Computed values

Crystal	Case	Theory	Remark	Result
gaseous SeH(OtBu)	name: (tert-butoxo)hydridoselenium	r2SCAN-D4//ωB97X-D3(BJ)	not checked against measurements; the ion is at best metastable	adiabatic ionisation energy 8.04 eV
SiH3 adsorbed on Mo(110) with an F precoverage of 10.7 nm⁻²	slab cell with a surface area of 1.12 nm²	rev-vdW-DF2	the layer rearranges into a higher form than its reference, and a lower one may exist; an adsorbed state may be short-lived; the layer has a lower arrangement that the search missed	closest Si(ads)–Mo(surf) contact 2.48 angstrom; closest H(ads)–Mo(surf) contact 1.83 angstrom; maximum Si-H bond length within the adsorbate 1.74 angstrom